DFT results

When the reaction CHCHO* → C2H2* + O* on Rh(211) is calculated with harmonic transition-state theory on RPBE//rev-vdW-DF2, the log₁₀ of the forward rate constant kf (s⁻¹) at 200 °C is 1.7, the log₁₀ of the forward rate constant kf (s⁻¹) at 300 °C is 3.6, the log₁₀ of the forward rate constant kf (s⁻¹) at 400 °C is 4.9 and the log10 of the backward rate constant in site⁻¹ s⁻¹ at 300 °C and unit coverages is 1.2.

When titanium replacing carbon at the intrinsic stacking fault on the (111) plane in carbon [Fd-3m, #227] (charge 0) is calculated with r2SCAN (VASP), the net atomic charge of Ti from Bader analysis, site nearest the fault plane is 1.6 e, the minimum Ti–C separation for the site nearest the fault plane is 1.849 Å, the distance of the Ti atom from its nominal position when occupying the site nearest the fault plane is 0.03 Å, the net atomic charge of Ti from Bader analysis, far from the fault is 1.6 e, the smallest titanium–carbon separation well away from the fault is 1.833 Å and the distance of the Ti atom from its ideal site in the bulk-like region far from the fault is 0.03 Å.

When the reaction 1/2 F2(g) → F(surface) on F-adsorbed Al(110) (θ = 8.9 F/nm², initially adsorbate-free surface) (0.90 nm² cell) is calculated with RPBE//r2SCAN+rVV10 (remark: r2SCAN+rVV10 missed its lab check; a rebuilt layer, which a real surface needn't reach), the mean ΔE_rxn from zero up to this coverage is -4.26 eV and the average ΔE of reaction over the coverage range from 6.7 per nm² to the present coverage is -4.28 eV.

When the surface reaction CH3CHCHC_ads → CH2CHCHC_ads + H_ads on single-crystal W(110) is calculated with RPBE//rev-vdW-DF2, the transition-state energy relative to the adsorbed reactant is 0.55 eV.

We ran optB88-vdW//rev-vdW-DF2 on cyclic CCCCH(O)CHCH adsorbed on the Mo(321) surface (remark: the same calculation in rev-vdW-DF2 missed its lab check) and found that its energy of formation from H2O(g), CH4(g) and H2(g) is 5.17 eV.

When thermal ALD, film: RhAl, starting surface: RhAl(110), mixed Al/Rh termination, pulse sequence: RhCl3, AlCl3, H2 (doses: 10 Pa for 2 s then 100 Pa for 10 s then 100 Pa for 10 s, with 5 s purges) is calculated with a mean-field microkinetic model on r2SCAN+rVV10//rev-vdW-DF2 (worse than guessing on published processes) (remark: this model missed its lab check; growth from the precursor alone may be false; saturation is unsure, as dense layers rebuild the surface; self-limited growth, off the film's composition), the net Al growth per cycle at 200 °C is 0.00 atoms/nm² and the net Rh growth per cycle at 200 °C is 0.88 atoms/nm².

We ran ωB97M-V/SMD//B3LYP-D4 on the Si-N cleavage reaction in silicon nitride wet etching by aqueous HF2⁻ (model cluster SiF3-NH2) (3 further explicit waters, etchant at 1 mol/L, associative path) (remark: this method missed its lab check) and found that its Gibbs free energy of TS4 (Si–N cleavage and H transfer) relative to the separated reactants at 25 °C is -33.8 kJ mol⁻¹ and its ΔGPC relative to isolated reactants (T = 25 °C) is -104.9 kJ mol⁻¹.

We ran RPBE on rescaled r2SCAN geometries on interstitial H in Pt [Fm-3m] (another low site, H next to 3 Pt, 1.71 Å from the nearest ideal Pt site) (remark: not checked against measurements; run without spin, though r2SCAN would give the crystal moments) and found that its energy above the r2SCAN ground-state configuration (H coordinated by 4 Pt, ZPE not included) is 0.04 eV.

We ran r2SCAN+rVV10 on one K atom adsorbed on free-standing monolayer h-BN with a six-atom (one-ring) hole whose 6 rim atoms are each capped by one H (remark: not checked against measurements) and found that its out-of-plane migration barrier through the layer from the landing site is 1.63 eV.

When the gas-phase reaction Ga(dmap) + H2O → Ga(OH) + Hdmap (dmap: 1-dimethylamino-2-propoxo) is calculated with PBE0-D3(BJ), the absolute value of the TS imaginary frequency is 764 cm^-1, the breaking O-H bond length in the transition state is 1.198 Å, the breaking Ga-O bond length in the transition state is 2.159 Å, the dTS(O-H), forming bond is 1.213 Å and the dTS(Ga-O), forming bond is 2.165 Å.

When the aqueous conversion of [Fe(NH3)2(OH)(H2O)2]⁺ (trigonal bipyramidal, quintet) to [Fe(NH3)2(OH)(H2O)3]⁺ (octahedral, quintet) (balanced by liquid water) is calculated with ωB97M-V/SMD//B3LYP-D4 with 12 explicit outer waters and a learned potential's vibrations (remark: not checked against measurements; unsure by about 10 kJ/mol), the ΔG⦵ at 25 °C is 6.0 kJ mol⁻¹.

When aqueous Si–N bond cleavage in Si(NH2)3-N(SiH3)2 (Si3N4 cluster model) by H2O with the assistance of H2SO4 (3 further explicit waters, etchant at 1 mol/L, its parts already together, associative path) is calculated with PBE0-D3(BJ)/SMD//B3LYP-D4 (remark: this method missed its lab check; the change with temperature is unreliable; probably overstates the barrier, as another protonated group would leave first; ωB97M-V's Si-N barriers are far below those from measured etch rates), the log10 of the Eyring rate constant per bond (s⁻¹) at 80 °C and 1 M preassociated etchant is 0.6 and the log10 of the Eyring rate constant per bond (s⁻¹) at 160 °C and 1 M preassociated etchant is 2.9.

We ran DFT (r2SCAN) on polar o-ZrO2 co-doped with cation-site Ga (12.5%) and anion-site F (6.25%) (stress-free, one quasi-random Zr28Ga4O60F4 cell) (remark: not checked against measurements) and found that its unit-cell edge length a is 5.320 Å, its lattice constant b is 5.042 Å and its lattice constant c is 5.093 Å.

We ran transition-state theory on HSE06-D3(BJ)//r2SCAN+rVV10 on the reaction O-[C4H12NSi]* + WF6 → O-WF5* + [C4H12NSi]F at a full inhibitor layer of bis(dimethylamino)dimethylsilane (bound by SiMe2(NMe2)2 + H* → SiC4H12N* + C2H7N; 2.1 per nm²), less one molecule per cell, on amorphous SiO2 with 4.1 OH per 100 Å² of surface (1.45 nm² cell, gas at 10 Pa) (remark: not checked against measurements; one patch of a glass that a learned potential made; the reference layer relaxed to a lower form; the slab has a lower form; with estimated vibrations) and found that its common logarithm of the net per-site reaction rate in s⁻¹ at 250 °C, competition from other reactions ignored is -18.0, its common logarithm of the net per-site reaction rate in s⁻¹ at 400 °C, competition from other reactions ignored is -14.1 and its common logarithm of the net per-site reaction rate in s⁻¹ at 550 °C, competition from other reactions ignored is -11.6.

We ran HSE06 on r2SCAN geometries on Cl interstitial at the 90° Shockley partial dislocation in silicon [Fd-3m, #227] (Burgers vector 1/6⟨112⟩, line along ⟨110⟩, glide plane (111), core structure: glide set, with the double-period reconstruction, one defect per 15.4 Å of line) (remark: the same calculation in r2SCAN missed its lab check) and found that its defect–dislocation interaction energy, attraction counted as positive, Fermi energy 0.09 eV above the valence band edge is 1.75 eV and its defect–dislocation interaction energy, attraction counted as positive, Fermi energy 0.97 eV above the valence band edge is 1.96 eV.

When Cr on the Ga site (CrGa) in alpha-gallium(III) nitride (with the pure elements as reservoirs) is calculated with rev-vdW-DF2 with HSE06 band edges (remark: not checked against measurements), the formation energy (EF = Eg/2) is 0.69 eV and the equilibrium charge state for a mid-gap Fermi level is 1 e.

We ran PBEsol on r2SCAN geometries on an excess Ir atom in non-crystalline W2N (relaxed from the largest voids, mean over sites) (remark: not checked against measurements; a learned potential made the glass; the glass settled further at some sites) and found that its dissolution energy relative to bulk Ir is 0.06 eV.

When the reaction O-[C4H12NSi]* + Hf(NMe2)4 → O-Hf(NMe2)3* + [C4H12NSi]NMe2 (Hf(NMe2)4 = tetrakis(dimethylamido)hafnium) at a full inhibitor layer of bis(dimethylamino)dimethylsilane (bound by SiMe2(NMe2)2 + H* → SiC4H12N* + C2H7N; 1.8 per nm²) on amorphous Al2O3 with 7.2 OH per 100 Å² of surface (1.11 nm² cell, gas at 10 Pa) is calculated with transition-state theory on r2SCAN+rVV10 (remark: not checked against measurements; from a constrained structure, not a true saddle; one patch of a glass that a learned potential made; the slab has a lower form; with estimated vibrations), the common logarithm of the net per-site reaction rate in s⁻¹ at 150 °C, competition from other reactions ignored is -24.1, the common logarithm of the net per-site reaction rate in s⁻¹ at 250 °C, competition from other reactions ignored is -20.9 and the common logarithm of the net per-site reaction rate in s⁻¹ at 350 °C, competition from other reactions ignored is -18.6.

We ran r2SCAN+rVV10 on one H2O molecule in Si32C16O48H32 model of organosilicate glass (SiCOH) in which one bridge in four is CH2 (at one cell's bottleneck, in a ring of 9 Si, 3 C and 6 O atoms, centred 0.74 Å from the nearest atom of the undisturbed glass, closest contact H to H 1.85 Å) (remark: not checked against measurements; the glass is a bond-switching model) and found that its permeation barrier (highest point on the lowest-barrier path through the glass, relative to the free gas) is 0.37 eV, its Ea for diffusion (highest transition state on the easiest route through the glass vs. the most stable site) is 0.95 eV and its zero-point energy correction to the permeation barrier is 0.09 eV.

When MoO2Cl2 adsorbed on a full inhibitor layer of butanoic acid (bound by nPrCOOH + NH2* → C4H7O2* + NH3; 4.3 per nm²), less one molecule per cell, on amorphous Si3N4 with 4.3 NH2 and 4.3 NH per nm² (1.16 nm² cell, gas at 10 Pa) is calculated with transition-state theory on ωB97M-V//r2SCAN+rVV10 (remark: not checked against measurements; one patch of a glass that a learned potential made; the slab has a lower form; with estimated vibrations), the log10 of the fractional coverage of physisorbed or chemisorbed intact molecules in equilibrium with the gas at 400 °C, not counting reactions is -7.0.

When the reaction Si-O + H2 → Si-H + H-O of one molecule with one Si-O bond in a-HfSiO4 (at one 1.62 Å bond picked for a low transition state, with the attacked Si bonded to 4 O, and the leaving O to 1 Si and 2 Hf at angles of 98° and 155° to the bond) is calculated with PBE0-D3(BJ) on r2SCAN+rVV10 geometries (remark: not checked against measurements; a learned potential made the glass; the search is unsure in glasses with a metal), the energy of the unreacted molecule adjacent to the bond vs. the isolated molecule and guest-free glass is 0.17 eV.

We ran r2SCAN + T-matrix and Boltzmann transport on Ca on the In site (CaIn) in bixbyite indium sesquioxide [Ia-3, #206] (C2-symmetric In site, charge -1, no free-carrier scattering, 1e20 defects/cm³) (remark: this method missed its lab check on dopants that give free carriers) and found that its mean phonon-defect scattering rate at 0.5 THz (mass perturbation only) is 0.0065 ns⁻¹, its mean phonon-defect scattering rate at 1 THz (mass perturbation only) is 0.098 ns⁻¹, its mean phonon-defect scattering rate at 1.5 THz (mass perturbation only) is 0.48 ns⁻¹, its mean phonon-defect scattering rate at 2 THz (mass perturbation only) is 1.5 ns⁻¹, its mean phonon-defect scattering rate at 3 THz (mass perturbation only) is 7.4 ns⁻¹ and its mean phonon-defect scattering rate at 4 THz (mass perturbation only) is 28 ns⁻¹.

We ran DFT (LDA) on anatase TiO2 co-doped with 2 Sc and 1 W on Ti sites per 16 formula units (lowest arrangement found, stress-free, space group P-4m2, the ideal anatase cell's axes a ≤ b) (remark: the same calculation in r2SCAN+rVV10 missed its lab check; functionals give different space groups) and found that its ω_soft (E ∥ a) is 77 cm^-1, its wavenumber of the soft transverse optical phonon polarised along b is 77 cm^-1, its soft TO mode frequency for E ∥ c is 347 cm^-1, its Δε_soft/ε_ion along a is 0.16, its soft-mode share of the b-axis lattice permittivity is 0.16 and its Δε_soft/ε_ion along c is 0.54.

We ran r2SCAN+rVV10 on the reaction BuPO3H2 → O2P(OH)Bu* + H* (by O-H scission; BuPO3H2 = butylphosphonic acid) on amorphous HfO2 with 6.7 OH per 100 Å² of surface (1.19 nm² cell) (remark: one patch of a glass that a learned potential made) and found that its dTS(H–O) of the bond formed in the reaction is 1.31 Å, its dTS(O–Hf) of the bond formed in the reaction is 2.16 Å, its dTS(O–H) of the bond cleaved in the reaction is 1.13 Å and its lower bound on ν_imag of the transition state is 138 cm^-1.

We ran LAK on r2SCAN geometries on an O atom (bonded to 1 In and 2 Zn; 3.11 Å from the defect) at interstitial H (charge -1; as H on metal; nearest metals In at 1.8 Å, In at 2.1 Å, Zn at 2.9 Å, In at 3.4 Å and In at 3.5 Å) in amorphous InGaZnO4 of low density (5.53 g/cm³) (remark: such values missed their lab check; a learned potential made the glass; usually not the lowest form at this charge) and found that its ¹⁷O quadrupolar coupling constant C_Q is 4.18 MHz.

We ran r2SCAN+rVV10 on one tungsten atom adsorbed on a 1T-phase HfS2 monolayer and found that its nearest S neighbor distance in the transition-state geometry of the most favorable hop is 2.31 Å, its adatom height at the transition state of the easiest hop, relative to the clean surface's outermost atom is -0.01 Å, its net Bader charge at the saddle point of the lowest-energy hopping path is 0.62 e and its abs(μ_spin) on the adatom (Hirshfeld, easiest-hop saddle) is 0.00 μ_B.

When MeCHO adsorbed on amorphous Si2N2O with 1.7 NH2, 3.4 OH and 3.4 NH per nm² (coverage 0.85 per nm², intact) is calculated with HSE06-D3//r2SCAN+rVV10 (remark: not checked against measurements; one small patch, and a learned potential made the glass; the surface is metastable, as it has a lower form; at best metastable, as a reacted form is lower in r2SCAN+rVV10), the E_ads (negative for stable adsorption) is -1.27 eV.

When the gas-phase dissociative ionization e⁻ + Sn(vinyl)4 → Sn(vinyl)3⁺ + C2H3 + 2 e⁻ is calculated with r2SCAN-D4//ωB97X-D3(BJ) (remark: not checked against measurements), the thermodynamic energy threshold E_thr at 0 K is 9.18 eV.

When S at the Rh(111)/β-Si3N4(0001) coincidence interface (substituting for Rh 1.1 Å from the interface plane, one solute atom per 1.56 nm², matched at 25:3 surface cells, rotated by 30°, Si3N4 strained by 2% and 2%) is calculated with DFT (r2SCAN) (remark: not checked against measurements; an idealized interface, with no sites tried inside the Si3N4), the segregation energy relative to a substitutional site in bulk Rh (negative = favorable segregation) is -2.07 eV.

When the reaction RuO4 → RuO3* + O* at a full inhibitor layer of ethanol (bound by EtOH → C2H5O* + ½ H2; 4.7 per nm²), less one molecule per cell, on clean Cu(111) (1.48 nm² cell) is calculated with rev-vdW-DF2//r2SCAN+rVV10 (remark: not checked against measurements; the inhibitors move aside, over an unknown barrier), the energy change of reaction from isolated reactants to adsorbed products is -2.55 eV.

We ran HSE06 on r2SCAN geometries on an O atom (bonded to 1 In and 3 Zn at 1.99 to 2.11 Å) in amorphous indium zinc oxide with an atomic In:Zn ratio of 1:3 (defect-free, quenched sample 2) (remark: such values missed their lab check; a learned potential made the glass) and found that its ¹⁷O quadrupolar coupling constant C_Q is 1.63 MHz.

When a surface Zr atom (bonded to 6 O, and to N of the adsorbate; 1.1 Å below the adsorbate-free surface's top heavy atom) beside intact adsorbed aniline on bare monoclinic ZrO2(-111) (coverage 0.75 per nm²) is calculated with HSE06 ΔSCF on r2SCAN+rVV10 geometries (remark: its lab check passed, but had no case like this; its calibration, in a metal, may not carry over; less sure for a transition metal in a compound), the Zr 3d5/2 binding energy (referenced to the vacuum level of the adsorbate-free surface, calibrated to one measured line) is 186.87 eV.